{"compound": "rock-salt magnesium selenide (110)", "system": "5.8-Å-thick slab", "method": "HSE06@PBE", "conduction band minimum below the vacuum level [eV]": 4.18}
{"compound": "TiMoGe2Si2 (110)", "space_group": "F222, orthorhombic", "system": "6.3-Å-thick slab", "method": "GGA-PBE", "mean nearest-neighbour (NN) spacing [Å]": 2.515, "separation of the film's two opposite outermost atomic planes [Å]": 5.819, "minimum atomic pair distance r_min [Å]": 2.481}
{"compound": "TaNbAsP (010)", "space_group": "Pc, monoclinic", "system": "9.6-Å-thick slab", "method": "RPBE", "remark": "doubtful: it includes the strain energy of another functional's geometry", "surface energy γ [J m-2]": 1.73}
{"compound": "MgZnGe2O6", "space_group": "Pmc2_1, orthorhombic", "system": "neutral V_Mg defect, 40-atom supercell", "method": "GGA-PBE", "M_tot per cell [μ_B]": 2, "highest spin magnetic moment among all atomic sites [μ_B]": 0.282}
{"compound": "ordered CdTe0.5S0.5", "space_group": "Cm, monoclinic", "method": "Stillinger-Weber (force field)", "volume [Å3/atom]": 29.1}
{"compound": "rhombohedral chromic bromide", "system": "atomically thin sheet, 1L", "method": "LDA", "conduction band minimum below the vacuum level [eV]": 4.95}
{"compound": "PdAu", "space_group": "R-3m, rhombohedral", "system": "Ag_Au defect, -0.5% biaxial strain in the (0001) plane (cubic {111}), 1 in 16 substituted", "method": "PW91", "remark": "doubtful: it includes the strain energy of another functional's geometry", "substitutional energy [eV]": -0.13}
{"compound": "In2ClBr", "space_group": "Amm2", "system": "sheet, 1 layer", "method": "vdW-DF-cx", "harmonic mean of the directional hole effective masses [m0]": 0.596}
{"compound": "hcp zirconium (11-20)", "system": "6.4-Å-thick slab", "method": "r2SCAN+rVV10", "remark": "doubtful: the cell's symmetry or starting geometry may have kept it from a lower structure", "near-Fermi-level density of states (DOS, window half-width ≈ 0.4 eV) [states/eV per atom]": 1.331}
{"compound": "zinc-blende GaAs", "space_group": "F-43m", "system": "(110) surface, 12.1 Å film", "method": "GGA-PBEsol", "surface energy γ [J m-2]": 0.69, "experiment": "surface energy 0.86 J/m² (zinc-blende, (110) face)"}
{"compound": "TaNbC2", "space_group": "P-6m2", "system": "Pb substituting for Ta (site 1 of 2), 1 in 9", "method": "r²SCAN", "substitutional energy [eV]": 6.39}
{"compound": "In2Ga3PAs4 (11-20)", "space_group": "R3m, rhombohedral", "system": "8.2-Å-thick slab", "method": "GGA-PBEsol", "conduction band minimum below the vacuum level [eV]": 3.99}